Calculated properties

Ge1 Ni1 [Pnma], MnP structure with b < a < c, sheared on the (101) plane in the [010] direction, remaining stresses relaxed to zero | r²SCAN (remark: the structure may change to another form before the highest stress) | lowest phonon frequency (of the zone-centre optical modes, negative if imaginary, at 19.9% shear strain) 2.25 THz
bilayer of H-MoSTe (S-Mo-Te from the bottom) on H-MoSTe (Te-Mo-S from the bottom) midway between AbA BcB and AbA CaC stacking, bottom-up stacking notation, uppercase anions | r2SCAN+rVV10 (remark: not checked against measurements) | energy relative to AbA BcB stacking 17.85 meV per unit cell | interlayer spacing between the facing atomic planes 3.102 Å
Si-N cleavage reaction in the SiN_x wet etch by aqueous HF (model cluster Si(NH$_{2}$)$_{2}$(OH)-NHSiH$_{3}$), 1 M etchant, 6 more waters treated explicitly, associative channel | ωB97M-V/SMD//B3LYP-D4 (remark: this method missed its lab check; probably overstates the barrier, as another protonated group would leave first; ωB97M-V's Si-N barriers are far below those from measured etch rates) | Gibbs energy barrier at 25 °C (largest rise from the reactants or any minimum reached first) 35.9 kJ/mol | log10 of the Eyring rate per bond in s⁻¹ (25 °C, 1 mol/L of etchant) 6.5
hexagonal La2O3 [P-3m1], Sn on La's site, net spin 1 μB at charge 0 and 0 μB at charge -1 | DD-r2SCAN (remark: one charge is never the lowest (negative U); the host also self-traps holes; such barriers missed their lab check, and real ones can be far lower) | classical capture barrier from the configuration-coordinate curves (hole capture at charge -1) 0.99 eV | Marcus capture barrier (hole capture at charge -1) 0.71 eV
Si self-diffusion along the Σ19 (331)[1-10] symmetric tilt grain boundary in diamond-cubic Si, net charge 0 e | DD-PBE0 (remark: not checked against measurements; not relaxed in its magnetic state; its electronic state is unsure) | formation energy of the Si vacancy 2.87 eV
the transition state of the gas-phase oxygen transfer Ir(CH2CHCH2)(CO)3 + N2O → IrO(CH2CHCH2)(CO)3 + N2, singlet path, step 2 of 2 | ωB97X-D3(BJ) | magnitude of the imaginary frequency 158 cm-1 | C-O distance (shorter additional bond between the two reactants) 2.16 Å | C-O Mayer bond order (shorter additional bond between the two reactants) 0.23 | C-O distance (longer additional bond between the two reactants) 3.69 Å | C-O Mayer bond order (longer additional bond between the two reactants) 0.16 | total Hirshfeld charge on the first reactant's atoms 0.42 e
dissociation of adsorbed CH$_{3}$CHCH$_{2}$ into adsorbed CH$_{2}$CHCH$_{2}$ and H on AlCl-precovered Al/Co-terminated CoAl(110) (6.6 AlCl/nm²), slab cell with a surface area of 0.91 nm² | RPBE//rev-vdW-DF2 (remark: the layer rearranges into a higher form than its reference, and a lower one may exist) | energy of the transition state relative to the gas-phase reactant 2.31 eV | energy of the transition state less that on the clean surface, both relative to the gas 2.13 eV
Sn at the bcc W Σ5 (310)[001] symmetric tilt GB, one solute per 0.79 nm² of GB, occupying the most loosely packed W site | r²SCAN (remark: this method missed its lab check) | segregation energy from a substitutional site in bulk W (negative if bound) -1.03 eV
neutral Si–N bond hydrolysis in SiF$_{3}$–NHBH$_{2}$ (SiBN cluster model) in water, +3 explicit H2O, pure H2O, associative | PBE0-D3(BJ)/SMD//B3LYP-D4 (remark: this method missed its lab check; the change with temperature is unreliable; ωB97M-V's Si-N barriers are far below those from measured etch rates) | log10 of the Eyring rate per bond in s⁻¹ (80 °C, in pure water) 4.5 | log10 of the Eyring rate per bond in s⁻¹ (160 °C, in pure water) 4.6
the reaction Cu(P(CH3)3)(acac)* → Cu(CH3C(O)CHC(CH2)O)(P(CH3)3)* + H* on Al/Cu-terminated η2-CuAl(001) (axes b < c < a), acac: acetylacetonate | optB88-vdW//rev-vdW-DF2 (remark: this method puts whole depositions too far uphill; a bond is so stretched that an adsorbate may be little more than its pieces) | reaction energy (each species adsorbed separately) -0.79 eV
a-InGaZnO (In:Ga:Zn = 1:4:1), Ga atom (bonded to 6 O; 3.98 Å from the defect) at an O vacancy (charge +2; the missing O was bonded to 3 Ga; nearest metals Ga at 2.4 Å, Ga at 2.8 Å, Ga at 2.9 Å, Ga at 3.2 Å and Ga at 3.3 Å) | r²SCAN (remark: not checked against measurements; a learned potential made the glass; includes a lasting rearrangement of the glass; without the cell's charged background, about 0.2 eV higher per unit of positive charge; with the core hole its sign may differ) | initial-state Ga 1s binding-energy shift (relative to its element's mean in the defect-free film) 0.13 eV | initial-state Ga 1s binding-energy shift (relative to the same atom without the defect) 0.18 eV
clean GaP(001)-2×4 with mixed dimers, reaction Si2H6(g) → SiH3* + SiH3* (dissociative adsorption; SiH3 goes to the Ga atom and SiH3 to the P atom) at the two atoms of one dimer (bare Ga and bare P), A$_{cell}$ = 2.36 nm² | r2SCAN+rVV10 | zero-point correction to the activation barrier (from the adsorbed state) -0.05 eV | zero-point correction to the transition-state energy (relative to the separated reactants) -0.03 eV | zero-point correction to the adsorption energy before reaction 0.02 eV
reaction RhCp(CO)2* + O* → Rh(CO)2* + cyclo[CH(O)CHCHCHCH]* on Rh(100) | harmonic transition-state theory on r2SCAN+rVV10//rev-vdW-DF2 (remark: the same calculation in rev-vdW-DF2 missed its lab check on barriers; an adsorbate's ring lies on the surface, and has nearly left its metal; the path's real top is probably higher; only an estimate, as no saddle converged) | log10 of the forward rate constant in s⁻¹ (200 °C, per site at unit coverages) 0.0 | log10 of the forward rate constant in s⁻¹ (300 °C, per site at unit coverages) 2.1 | log10 of the forward rate constant in s⁻¹ (400 °C, per site at unit coverages) 3.7
sinoite (Si$_{2}$N$_{2}$O), F substitutional on O ($\mathrm{F_{O}}$), overall spin moment 0 μB when the defect charge is +1, 1 μB when it is 0 | DD-r2SCAN (remark: one charge is never the lowest (negative U); such values missed their lab check) | vertical photoionization energy (electron release from charge 0) 5.48 eV | vertical emission energy if radiative (hole capture at charge 0) 2.56 eV
the gas-phase ligand exchange HfHI3 + AlH3 → HfH2I2 + AlH2I | collision-limit rate theory on CCSD(T)//ωB97X-D3(BJ) (remark: not checked against measurements; no saddle was found, and the real rate may be far lower; the pair may be trapped as a complex) | log10 of an upper bound on the rate constant in cm³ molecule⁻¹ s⁻¹ (100 °C, high-pressure limit) -15.7 | log10 of an upper bound on the rate constant in cm³ molecule⁻¹ s⁻¹ (200 °C, high-pressure limit) -14.0 | log10 of an upper bound on the rate constant in cm³ molecule⁻¹ s⁻¹ (300 °C, high-pressure limit) -12.8 | log10 of an upper bound on the rate constant in cm³ molecule⁻¹ s⁻¹ (400 °C, high-pressure limit) -12.0
slab of Ge(111) whose top-layer atoms are each capped with one H, etch step (*Ge)GeBr3 + HCl(g) → *GeH + GeBr3Cl(g) (HCl breaking the last Ge-Ge back bond), A$_{cell}$ = 1.25 nm² | RPBE//r2SCAN+rVV10 (remark: not checked against measurements) | adsorption energy before reaction (negative if bound) 0.06 eV | reaction energy (from the separated reactants to the separated products) -0.16 eV | reaction energy (from the separated reactants to the adsorbed products, before desorption) 0.03 eV | desorption energy of the gaseous product -0.19 eV
(CH$_{3}$)$_{3}$CNH$_{2}$* → CH$_{3}$C(CH$_{2}$)(CH$_{3}$)NH$_{2}$* + H* on Ru(0001) precovered with 0.6 cymene nm⁻², 1.59 nm² cell, cymene: p-cymene | harmonic transition-state theory on RPBE//rev-vdW-DF2 (remark: any barrier to entering the layer is left out; may be too fast, as any rise to the separated fragments isn't counted) | log10 of the reaction probability per collision from the gas (300 °C, if the layer doesn't block it) -11.1
Hf$_{0.5}$Zr$_{0.5}$O$_{2}$ on Si(001) with an interfacial SiO$_{2}$ layer, Si atom (bonded to 4 O at 1.59 to 1.69 Å; 2.5 Å from the defect's centre; 0.9 Å into the amorphous SiO2 from the SiO2/Hf0.5Zr0.5O2 interface nearest the channel's lower face) at interstitial H (charge -1; 1.6 Å into the amorphous Hf0.5Zr0.5O2 from the SiO2/Hf0.5Zr0.5O2 interface nearest the channel's lower face) in a stack | HSE (remark: one small model of the interface; includes a wider rearrangement of the stack) | intrinsic-atomic-orbital (IAO) charge of Si (ground state) 1.76 e
(22$\bar{4}$7) TB in TaN (WC structure) | PBEsol + Landauer transport (remark: the same calculation in r2SCAN missed its lab check on pure metals' clean boundaries; a lower structure may exist; sensitive to the cell, as the crystal has few channels) | specific resistance of one spin channel alone (spin up) 86.5 fΩ m² | specific resistance of one spin channel alone (spin down) 90.4 fΩ m²
monoclinic Ga$_{2}$O$_{3}$, Zr substitutional on Ga complexed with an O self-interstitial ($\mathrm{Zr_{Ga}}$–$\mathrm{O_{i}}$), charge +1, on the Ga site with 6 O at 1.94 to 2.07 Å and the O site with 3 Ga at 1.84 to 1.94 Å, atom: Ga with 5 O at 1.82 to 2.05 Å, 2.1 Å from the defect | r²SCAN | Bader charge of Ga (ground state) 1.96 e | change in the Bader charge of Ga (from the perfect crystal) 0.05 e
α-Al$_{2}$O$_{3}$(0001) surface without adsorbates, band of the antisymmetric Mo-F stretch of F bonded to Mo (one mode per cell) at the reacting site after the step MoF6 → MoF5* + F*, 1.4 nm² per periodic cell | GGA-PBEsol (remark: not checked against measurements; the product may have lower forms; less sure, as it couples to atoms that were held) | infrared intensity (per cell, field normal to the surface) 0.4 km/mol
tetragonal BaTiO$_{3}$ [P4mm], Pd substitutional on Ti ($\mathrm{Pd_{Ti}}$), atoms exchanged with reservoirs of the pure elements | HSE (remark: the perfect host is probably unstable at 0 K; a lower state may be missing; a hybrid suits this metal reservoir poorly; not checked against measurements) | formation energy with Fermi level at valence band top (charge -3) 15.41 eV
C$_{2}$H$_{4}$ on hydroxyl-covered monoclinic HfO$_{2}$ ($\bar{1}$11) with μ1-OH, bridging OH and H$_{2}$O densities of 2.3, 2.3 and 2.3 nm⁻², respectively, non-dissociative adsorption, θ = 0.76 nm⁻² | r2SCAN+rVV10 | shortest nonbonded distance from adsorbate C to surface Hf 3.21 Å | largest change in C-C bond length on adsorption 0.005 Å | largest change in C-H bond length on adsorption 0.002 Å
monoclinic (P21/c) ZrO2 with Al on 12.5% of the cation sites and compensating vacancies on 3.12% of the O sites, clamped to the polar phase's (001) plane at +2% biaxial strain, in its own lowest orientation, one quasi-random Zr28Al4O62 cell | r2SCAN+rVV10 (remark: not checked against measurements) | calculated band gap (counting any defect levels) 4.16 eV